Computed values

* bare a-InGaZnO4 surface, surface In atom (bonded to 4 O, and to F of the adsorbate; 1.2 Å below the adsorbate-free surface's top heavy atom) beside reacted ClF3 (split into ClF2 (on In and O) and F (on Zn)), areal coverage of 0.86 per square nanometer: PBEsol ΔSCF on r2SCAN+rVV10 geometries (remark: its lab check passed, but had no case like this; one small patch, and a learned potential made the glass; its calibration, in a metal, may not carry over; other products may be lower) core-level In 3d5/2 binding energy (from the vacuum level of the adsorbate-free surface, calibrated to one measured line) 450.94 eV
* amorphous 3:1:2 indium-gallium-zinc oxide, In atom (bonded to 5 O; 2.57 Å from the defect) at interstitial H (charge +1; as a hydroxyl; nearest metals Zn at 2.3 Å, Zn at 2.4 Å, In at 2.6 Å, In at 2.6 Å and In at 2.8 Å): LAK on r2SCAN geometries (remark: such values missed their lab check, which had only other elements; a learned potential made the glass) quadrupole coupling C_Q of ¹¹⁵In -246 MHz
* amorphous 1:2:1 indium-gallium-zinc oxide, Ga atom (neighbours O at 1.81, 1.84, 1.86 and 1.89 Å; nearest metal Ga at 3.01 Å; 3.99 Å from the defect) at an O vacancy (charge +1; the missing O was bonded to 3 Ga; nearest metals Ga at 1.7 Å, Ga at 1.9 Å, Ga at 2.6 Å, Ga at 3.4 Å and Zn at 3.4 Å): r²SCAN (remark: a learned potential made the glass; this form is never the stable one in HSE06) net s spin on the atom (in its PAW sphere) -0.001 electrons, net p spin on the atom (in its PAW sphere) -0.001 electrons, net d spin on the atom (in its PAW sphere) 0.001 electrons
* otherwise uncovered (10-10) surface of GaN, reaction H2(g) + CH3* → H* + CH4(g) (exchange with a surface group; the molecule's H atom bonds to the surface group's C atom, and the rest of the molecule stays on the surface) at a surface Ga atom, next to an H-covered N atom, in-plane cell area 1.32 nm²: transition-state theory on RPBE//r2SCAN+rVV10 (remark: not checked against measurements) log10 of the rate of crossing the barrier in s⁻¹ (from the gas at 1 Torr, per free site, 700 °C) -3.6, log10 of the rate of crossing the barrier in s⁻¹ (from the gas at 1 Torr, per free site, 900 °C) -2.4, log10 of the rate of crossing the barrier in s⁻¹ (from the gas at 1 Torr, per free site, 1100 °C) -1.6
* gaseous RhI, name: rhodium monoiodide: binary-encounter-Bethe (BEB) theory on Hartree-Fock orbitals with an ωB97M-V threshold (remark: not checked against measurements; its ionization threshold is unsure; Hartree-Fock's electronic state may differ from DFT's) peak total electron-impact ionization cross section 11.9 Å², electron energy at the peak of the ionization cross section 56 eV
* the gas-phase reaction CH2CHI → C2H2 + HI: r2SCAN+rVV10//PBE0-D3(BJ) (remark: the same calculation in ωB97M-V missed its lab check on main-group barriers) activation enthalpy at 298 K (one step) 236.2 kJ/mol
* an isolated pair of neutral P and Mo atoms, lowest electronic state found, relative to the separate atoms: scalar-relativistic Hartree-Fock (remark: not checked against measurements) interaction energy (0.2 Å apart) 11406.6 eV, interaction energy (0.25 Å apart) 6984.3 eV, interaction energy (0.3 Å apart) 4574.9 eV, interaction energy (0.35 Å apart) 3179.3 eV, interaction energy (0.4 Å apart) 2289.8 eV, interaction energy (0.45 Å apart) 1639.3 eV
* Ir(111) surface reaction between an adsorbed hfac ligand and HCOOH* that produces H(hfac)* and HCOO*, Hhfac: hexafluoroacetylacetone (enol), hfac: hexafluoroacetylacetonate: optB88-vdW//rev-vdW-DF2 (remark: the same calculation in rev-vdW-DF2 missed its lab check; a lower minimum lies just before the saddle; the top lies below the separated reactants or products) activation barrier from the separately adsorbed reactants -0.14 eV
* solution-phase reaction H2O2 + Zn(OH)(OSn(OH)3)(H2O)2 → Sn(OH)3(OOH) + Zn(OH)2(H2O)2 (H2O solvent), solutes in molecular (undissociated) form, 1 M in pure water, implicit solvation only: ωB97M-V/C-PCM//B3LYP-D4 (remark: checked against only a few measurements) Gibbs energy of reaction at 25 °C 29.9 kJ/mol
* amorphous HfO2 with 6.7 OH per nm², reaction O-H* + Ru(EtCp)2 → O-Ru(EtCp)* + EtCpH (Ru(EtCp)2 = bis(ethylcyclopentadienyl)ruthenium) at a full inhibitor layer of (dimethylamino)trimethylsilane (bound by SiMe3(NMe2) + H* → SiC3H9* + C2H7N; 2.5 per nm²), less one molecule per cell,, 1.19 nm² cell, gas at 10 Pa: transition-state theory on rev-vdW-DF2//r2SCAN+rVV10 (remark: not checked against measurements; from a constrained structure, not a true saddle; one patch of a glass that a learned potential made; with estimated vibrations) log10 of the net rate per site in s⁻¹, ignoring competing reactions (150 °C) -20.0, log10 of the net rate per site in s⁻¹, ignoring competing reactions (250 °C) -16.6, log10 of the net rate per site in s⁻¹, ignoring competing reactions (350 °C) -14.2
* [GeCl4(OH)2]²⁻(aq), octahedral structure, 2S + 1 = 1: ωB97M-V/SMD//B3LYP-D4 with no outer waters lowest Wiberg bond order from Ge to Cl 0.49, highest Wiberg bond order from Ge to Cl 0.60, Wiberg bond order from Ge to hydroxide 0.66
* Sc3OsC4 [C2/m], r2SCAN structure, axes b < c < a: LAK mean Fermi velocity 4.74 ×10⁵ m/s
* Zr-substituted anatase TiO2 (3 Zr on Ti sites per 8 formula units), SQS, no configurational averaging, zero stress, space group: P2, axes: ideal anatase cell, a ≤ b: GGA-PBEsol (remark: the same calculation in r2SCAN+rVV10 missed its lab check; the cell is polar, so this may be a frozen ferroelectric's response) soft-mode frequency along a 38 cm-1, soft-mode frequency along b 38 cm-1, soft-mode frequency along c 38 cm-1, soft-mode share of the ionic permittivity along a 0.41, soft-mode share of the ionic permittivity along b 0.41, soft-mode share of the ionic permittivity along c 0.24
* an N dangling bond (backed by three Ga) near the interface of Si3N4 on the polar faces of GaN, 0.9 Å into the GaN from interface 2, the N face, (000-1), of GaN against Si3N4, total charge 0, reaction: N• + H2 → N-H + H: RPBE (remark: one path at one site in one model; the released atom ends up bonded, not free; the start is hardly a minimum; not checked against measurements) energy of the initial state relative to the neutral dangling bond alone and H2 in the gas 1.20 eV
* elementary step CH2CHCHC* + * → CHCHCHC* + H* on Rh(111): RPBE//rev-vdW-DF2 (remark: not checked against measurements) reaction energy (each species adsorbed separately) 0.15 eV
* (CH3)3CNH* → (CH3)3CN* + H* on the N-terminated ε-TaN(10-11) surface: harmonic transition-state theory on optB88-vdW//rev-vdW-DF2 (remark: the same calculation in rev-vdW-DF2 missed its lab check on barriers) log10 of the forward rate constant in s⁻¹ (200 °C) 6.1, log10 of the forward rate constant in s⁻¹ (300 °C) 7.3, log10 of the forward rate constant in s⁻¹ (400 °C) 8.2, log10 of the backward rate constant in s⁻¹ (300 °C, per site at unit coverages) -1.9
* aqueous cleavage of the Si-H bond of Si-H at a corner of a ten-atom cage cut from silicon and capped with H, as on a (111) face (a cluster model of silicon) by water, in neat water with 3 additional explicit waters, associative route: ωB97M-V/SMD//B3LYP-D4 (remark: this method missed its lab check; the change with temperature is unreliable) Gibbs energy barrier at 80 °C (largest rise from the reactants or any minimum reached first) 158.3 kJ/mol, log10 of the Eyring rate per bond in s⁻¹ (80 °C, in pure water) -10.5, Gibbs energy barrier at 160 °C (largest rise from the reactants or any minimum reached first) 172.6 kJ/mol, log10 of the Eyring rate per bond in s⁻¹ (160 °C, in pure water) -7.9
* zinc blende GaAs, vacancy-vacancy pair (V_As–V_Ga), charge -1, spin 1/2, about Cs symmetry, nucleus: Ga with 4 As at 2.46 Å, 4.03 Å from the atom with the most spin, mean of 2 alike: DD-PBE0 on HSE06 geometries (remark: this charge is never the stable one; the isotropic part lacks core polarization) isotropic ⁶⁹Ga hyperfine coupling a 72.5 MHz, axial ⁶⁹Ga hyperfine coupling b (A∥ = a + 2b) 4.38 MHz
* wurtzite BeO, beryllium-site magnesium, -2 charge state, 1 × 10²⁰ defects per cm³, excluding scattering by free carriers, isotropic average: HSE06 (partly with r2SCAN force constants) + T-matrix and Boltzmann transport (remark: the same calculation in r2SCAN missed its lab check on dopants that give free carriers; the defect's scattering is probably a little low) lattice thermal conductivity at 300 K (free paths limited by boundaries to 20 nm) 34.5 W/(m K), lattice thermal conductivity at 300 K (free paths limited by boundaries to 100 nm) 58.6 W/(m K), lattice thermal conductivity at 300 K (free paths limited by boundaries to 1000 nm) 76.5 W/(m K)
* methylated amorphous SiO2 with 2.8 Si-CH3/nm² and 1.4 OH/nm² (model of SiOCH), hexanethiol adsorbed, A = 1.45 nm² per cell: transition-state theory on rev-vdW-DF2//r2SCAN+rVV10 (remark: not checked against measurements; one patch of a glass that a learned potential made; the slab may have a lower form) Arrhenius activation energy of molecular desorption (250 °C) 0.70 eV, log10 of the rate constant of molecular desorption in s⁻¹ (150 °C) 9.3, log10 of the rate constant of molecular desorption in s⁻¹ (250 °C) 11.0, log10 of the rate constant of molecular desorption in s⁻¹ (350 °C) 12.0, log10 of the rate constant of molecular desorption in s⁻¹ (450 °C) 12.8
* amorphous Si3N4 with 4.3 NH2 and 4.3 NH per nm², Ga atom (bonded to 3 C, and to N of the surface) of intact adsorbed GaEt3, coverage 0.86 per nm²: r2SCAN ΔSCF on r2SCAN+rVV10 geometries (remark: not checked against measurements; one small patch, and a learned potential made the glass; the surface is metastable, as it has a lower form) core-level Ga 2p3/2 binding-energy shift (relative to Ga bonded to 3 C in gaseous GaEt3) -2.72 eV, initial-state part of the Ga 2p3/2 shift (relative to Ga bonded to 3 C in gaseous GaEt3) -1.59 eV, final-state (screening) part of the Ga 2p3/2 shift (relative to Ga bonded to 3 C in gaseous GaEt3) -1.13 eV
* bare wurtzite ZnO(10-10), ordered monolayer of the thiol C12H26S (R-SH → RS* + H*, R = dodecyl, H* on a surface anion), 4.47 molecules/nm², 3 per cell: optB88-vdW on rev-vdW-DF2 geometries (remark: this kind of calculation missed its lab check; such changes were mostly too negative) change in work function on coating (the step in the vacuum level, with no band bending) -0.88 eV
* amorphous 1:3:2 indium-gallium-zinc oxide, O atom (bonded to 3 Ga; 3.60 Å from the defect) at interstitial H (charge +1; as a hydroxyl; nearest metals Zn at 2.5 Å, In at 2.5 Å, Ga at 2.5 Å, Zn at 2.6 Å and In at 2.7 Å): r²SCAN (remark: such values missed their lab check; a learned potential made the glass) quadrupole coupling C_Q of ¹⁷O 4.88 MHz, field-gradient asymmetry η 0.05
* polar orthorhombic (Pca21) HfO2 with Ca on 3.12% of the cation sites and compensating vacancies on 1.56% of the O sites, (001) film at +1% biaxial strain, one quasi-random Hf31CaO63 cell, lowest unconstrained path found for polarization reversal in 32 formula units: HSE06 on r2SCAN+rVV10 geometries calculated band gap (at the transition state) 5.23 eV
* interstitial H in amorphous In-Si oxide (In:Si = 5:1), charge -1, as a hydroxyl whose O is bonded to In at 2.16 Å, In at 2.19 Å, In at 2.29 Å, with the next O 1.54 Å from H: r²SCAN (remark: a learned potential made the glass; this method's wavenumbers just missed their lab check) harmonic O-H stretch wavenumber 2637 cm-1, O-H bond length 1.021 Å, Bader charge of H 0.62 e
* MgF2(110), ligand transfer F* + SiCl2(CH3)2 → Cl* + SiFCl(CH3)2, which hands Cl to a top Mg atom (originally bonded to 5 F), surface area of 1.58 nm² per cell: transition-state theory on r2SCAN+rVV10 (remark: this method missed its lab check on barriers) log10 of the rate of crossing the barrier in s⁻¹ (from the gas at 1 Torr, per free site, 150 °C) 1.1, log10 of the rate of crossing the barrier in s⁻¹ (from the gas at 1 Torr, per free site, 250 °C) 0.9, log10 of the rate of crossing the barrier in s⁻¹ (from the gas at 1 Torr, per free site, 350 °C) 0.8, log10 of the rate constant of crossing the barrier in s⁻¹ (from the adsorbed state, 150 °C) 1.1, log10 of the rate constant of crossing the barrier in s⁻¹ (from the adsorbed state, 250 °C) 3.2, log10 of the rate constant of crossing the barrier in s⁻¹ (from the adsorbed state, 350 °C) 4.6
* amorphous Si40C44H60 (SiC:H, [H] = 42 at.%), reaction Si-H + HCl → Si-Cl + H2 of one molecule with one Si-H bond, at one 1.48 Å bond picked as typical, with the attacked Si bonded to H at 1.48, C at 1.92, C at 1.93 and C at 2.03 Å, and the leaving H to 1 Si, at the transition state: r2SCAN+rVV10 (remark: the glass is a bond-switching model) Bader charge of the attacked Si 2.44 e, Bader charge of the leaving H -0.14 e, Bader charge of the molecule's Cl -0.70 e, Bader charge of the transferred H 0.09 e
* MgO [Fm-3m], Os on Mg's site, in its lowest form at each charge: HSE06 (remark: the supercell may bias an open shell's anisotropy; not checked against measurements) slope of the formation energy with tensile biaxial strain in the (001) plane (charge +1, Fermi level at the valence band top, minimum over orientations) -40 meV/%, slope of the formation energy with tensile biaxial strain in the (001) plane (charge +1, Fermi level at the valence band top, maximum over orientations) -18 meV/%, slope of the formation energy with tensile strain under uniaxial stress along [110] (charge +1, Fermi level at the valence band top, minimum over orientations) -19 meV/%, slope of the formation energy with tensile strain under uniaxial stress along [110] (charge +1, Fermi level at the valence band top, maximum over orientations) -8 meV/%
* Si [Fd-3m, #227], Ga_Si at the ISF on the (111) plane, defect charge 0, associated carrier present (high-doping regime), vs. its site in the bulk: r2SCAN (VASP) (remark: not checked against measurements; may be wrong, to judge by measurements) site energy (0.4 Å from the fault's middle, in hexagonal stacking) -0.119 eV, site energy (2.8 Å from the fault's middle, in hexagonal stacking) -0.093 eV, site energy (3.6 Å from the fault's middle, in cubic stacking) -0.068 eV, site energy (5.9 Å from the fault's middle, in cubic stacking) -0.027 eV, site energy (9.8 Å from the fault's middle, in cubic stacking) -0.005 eV
* the gas-phase dissociative electron attachment e⁻ + As(SH)2 → As(SH)⁻ + SH: B2GP-PLYP-D3(BJ)//ωB97X-D3(BJ) (remark: not checked against measurements) thermochemical threshold energy at 0 K 1.25 eV
* dissociation of adsorbed CHNH into adsorbed HCN and adsorbed H on the Ru/Si-terminated (110) surface of CsCl-type RuSi: harmonic transition-state theory on r2SCAN+rVV10//rev-vdW-DF2 (remark: the same calculation in rev-vdW-DF2 missed its lab check on barriers) log10 of the forward rate constant in s⁻¹ (200 °C) -0.4, log10 of the forward rate constant in s⁻¹ (300 °C) 1.9, log10 of the forward rate constant in s⁻¹ (400 °C) 3.6, log10 of the backward rate constant in s⁻¹ (300 °C, per site at unit coverages) 4.0
* a Si vacancy near the interface of SiO2 on 4H-SiC(11-20), 6.8 Å into the 4H-SiC from interface 2, at a site bonded to 4 C: HSE06 (remark: one site in one model) net spin moment (charge state -3) 1 μB, shortest distance across the vacancy, C-C (charge state -3) 3.35 Å, largest Hirshfeld spin of one atom, on C (charge state -3) 0.56 μB